1. monoclinic HfO2 in P21/c, W on Hf's site next to Y on Hf's site, charge +1: r2SCAN meta-GGA mean Bader charge on 2 Hf atoms at 4.5 Å from the defect centre 2.65 e
2. wurtzite AlN in P63mc, B on Al's site next to Hf on Al's site, charge -1, atom: Hf with 4 N at 2.02 to 2.16 Å and 1 B at 2.35 Å, part of the defect: r2SCAN meta-GGA (remark: the ground state's spin is unsure) QTAIM atomic charge of Hf in the ground state 2.10 e
3. amorphous Ru46W28N26 with one added Hf atom, relaxed from the largest voids, site-averaged: r2SCAN meta-GGA (remark: a learned potential made the glass) electrons lost by Hf at its resting site (Bader analysis) 1.96 e, Bader volume of Hf at rest 11.6 Å3, magnetic moment of Hf at rest (not at a saddle point) 0 Bohr magnetons, nearest-neighbour distance from Hf at its equilibrium position 2.16 Å
4. W(110)/monoclinic HfO2(010)/W(110) with an excess of 5.6 O atoms nm⁻², Hf atom (bonded to 6 O at 1.96 to 2.61 Å; 2.8 Å from the defect's centre; 2.8 Å into the monoclinic HfO2(010) from the electrode's outer plane) at an O vacancy (3.9 Å into the monoclinic HfO2(010) from the electrode's outer plane) in a stack: r2SCAN meta-GGA (remark: one small model of the interface; includes a wider rearrangement of the stack) topological (Bader) charge of Hf in the ground state 2.55 e, change in the atom's electron count on creating its core hole, for bands within about 1 eV of the Fermi level 0.41
5. Mo(110)/monoclinic HfO2(010)/Mo(110) with an excess of 5.6 O atoms nm⁻², Hf atom (bonded to 6 O at 2.02 to 2.21 Å and 1 H at 2.15 Å; bonded to the added H; 3.2 Å into the monoclinic HfO2(010) from the electrode's outer plane) at H on O's site (1.8 Å into the monoclinic HfO2(010) from the electrode's outer plane) in a stack: r2SCAN meta-GGA (remark: one small model of the interface) topological (Bader) charge of Hf in the ground state 2.66 e, change in the atom's electron count on creating its core hole, for bands within about 1 eV of the Fermi level 0.40
6. Pd2Si in P-62m, Hf migration by the vacancy mechanism, on Pd's site, paired with a vacancy of Pd: r2SCAN meta-GGA Q_B(Hf, TS) from Bader charge analysis 1.78 e, Hf magnetic moment at the saddle point 0 Bohr magnetons, relaxation volume ΔV_rel at the transition state 8.0 Å3, shortest Hf–Pd separation in the transition-state geometry 2.73 Å, shortest Hf–Si separation in the transition-state geometry 2.81 Å